Simulation summary

formula; symmetry; method; remark; formation energy referenced to the P-4m2 phases of GaAlAs2 and GaAlP2 [meV per atom]
Ga2Al2As3P; Fmm2, orthorhombic; HSE06+D4; doubtful: it includes the strain energy of another functional's geometry; 3.150